Computed values

| compound | system | method | remark | result |
|---|---|---|---|---|
| β-trisilicon tetranitride | Si_{N}–H_{i} pair, N site, CN = 3 (Si), d_avg = 1.74 Å, M = 0 μB (q = +2), 1 μB (q = +1), metastable at q = +2 | r2SCAN | one charge is never the lowest (negative U); the pair isn't bound at some charges; from an extrapolated curve; such barriers missed their lab check, and real ones can be far lower | classical electron capture barrier at charge +2 from the configuration coordinate diagram 2.18 eV |
| aluminium nitride | Si_{Al}–V_{Al} pair, total spin moment of 3 μB in the +1 charge state and 2 μB in the 0 charge state | HSE06 + one-dimensional multiphonon theory | the spin is unsure; such values missed their lab check badly, and real capture can be far faster | hole-capture cross section of the 0 charge state at room temperature, direct multiphonon process 4e-17 cm²; hole-capture cross section of the 0 charge state at 150 K, direct multiphonon process 4.4e-17 cm²; hole-capture cross section of the 0 charge state at 450 K, direct multiphonon process 4.8e-17 cm²; nonradiative hole capture coefficient at room temperature, direct multiphonon emission, for a centre initially in charge state 0 3.7e-10 cm³/s; E_a(σ_p) near 300 K, q = 0 before capture 0.01 eV |
| o-ZrO2 (Pca2_1) anion-doped with Se on 1.56% of the anion sublattice | Zr32O63Se simulation cell under stress-free conditions, homogeneous 180° switching through the Pbcm structure with oxygen crossing the metal-atom planes | PBEsol | not checked against measurements | barrier height for polarization switching 114.0 meV per formula unit; end-point energy difference of the switching path (final minus initial) at fixed dopant arrangement 0.1 meV per formula unit; spontaneous polarisation along c, taken as half the switched charge 62.9 μC/cm² |
| α-Al2O3 (surface orientation (1-102), no adsorbates) | ordered monolayer of the alcohol C8H18O (R-OH → RO* + H*, R = octyl, H* on a surface anion) | BEEF-vdW on rev-vdW-DF2 geometries | this kind of calculation missed its lab check | grafting density σ with the lower energy per molecule (tested at 2.74 and 4.11) 4.11 molecules/nm² |
| few-layer MoSe2 (N = 5) with AbA BcB CaC BcB CaC stacking | stacking written from the bottom layer up, anion sites capitalized | rev-vdW-DF2 with spin-orbit coupling | not checked against measurements | zone-center VBM energy with the top-side vacuum level set to zero -5.236 eV; share of the VBM partial charge density in layer 1 from the bottom 3 %; share of the VBM partial charge density in layer 2 from the bottom 21 %; share of the VBM partial charge density in layer 3 from the bottom 43 %; share of the VBM partial charge density in layer 4 from the bottom 28 %; share of the VBM partial charge density in layer 5 from the bottom 6 % |
| MgF2(110) | ligand transfer F* + SiCl4 → Cl* + SiFCl3, which hands Cl to a top Mg atom (originally bonded to 5 F), 1.58 nm² cell | RPBE//r2SCAN+rVV10 | r2SCAN+rVV10 missed its lab check on barriers; a more strongly bound state lies off this path | overall barrier height with desorption, max(E_j − E_i) for state j after state i 1.05 eV |
| gas-phase dissociation V(NtBu)H3⁺ (rearranged) → VH3 + NtBu⁺ (rearranged) | - | ωB97M-V//ωB97X-D3(BJ) | not checked against measurements; unsure, as CCSD(T) disagrees; the double hybrid and the other functionals disagree; spin-contaminated; lacks the spin-orbit correction | energy change on dissociation at 0 K 3.68 eV |
| 3-layer stack of α-In2Se3-type In2S3 (fourfold side down) in AbBcA BaAcB AbBcA stacking | stacking written from the bottom layer up, anion sites capitalized | LDA | not checked against measurements; rough, as the gap is nearly or fully closed | electrostatic potential offset between vacuum plateaus (top minus bottom) -2924.6 mV; vertical 2D polarization (up is positive) -25.895 pC/m |
| amorphous In-Ga-Zn oxide (In:Ga:Zn = 1:3:6) | Zn atom (bonded to 4 O; 3.59 Å from the defect) at an O vacancy holding one H (charge -1; as H on metal; the missing O was bonded to 2 Ga and 2 Zn; nearest metals Zn at 1.8 Å, Zn at 2.2 Å, Ga at 2.7 Å, Ga at 3.1 Å and Ga at 3.4 Å) | HSE06 on r2SCAN geometries | such values missed their lab check; a learned potential made the glass; it may ionize in a larger cell; metals trap two of the electrons, and in HSE06 such forms are almost never as stable as charge +1 | ⁶⁷Zn quadrupolar coupling constant C_Q -15.4 MHz |
| cubic boron nitride | O_{N}–V_{N} pair, charge +1, spin 1/2, about Cs symmetry, nucleus: O with 3 B at 1.54 to 1.55 Å, part of the defect, 2.27 Å from the atom with the most spin | PBEsol on HSE06 geometries | this charge is never the stable one | a_iso(¹⁷O) -35.5 MHz; anisotropic ¹⁷O hyperfine coupling constant b (A∥ = a + 2b) -5.22 MHz; nuclear quadrupole coupling constant of ¹⁷O 6.29 MHz; integrated spin magnetization in the atom's Voronoi volume 0.037 electrons |
| amorphous indium-gallium oxide (1:2 In:Ga) | O atom (neighbours Ga at 1.84 Å (which has 4 O), Ga at 1.90 Å (4 O), In at 2.11 Å (5 O); 2.45 Å from the defect) at an O vacancy (charge +2; the missing O was bonded to 2 In and 2 Ga; nearest metals Ga at 2.3 Å, In at 2.4 Å, Ga at 2.4 Å, In at 2.4 Å and Ga at 3.3 Å) | r2SCAN with half a core hole | such values missed their lab check; a learned potential made the glass | change in oxygen K-edge X-ray absorption onset energy from that of the same atom without the defect -0.25 eV; change in oxygen K-edge X-ray absorption centroid energy from that of the same atom without the defect -0.43 eV |
| hydrogen-terminated germanium (111) with one hydrogen atom on every surface atom | band of the skeletal bend at Mo bonded to Cl, Ge and two O (one mode per cell) at the reacting site after the step Ge-H* + MoO2Cl2 → Ge-MoO2Cl* + HCl, 1.2 nm² per periodic cell | PBEsol | the product may have lower forms | vibrational frequency in the harmonic approximation 323 cm^-1 |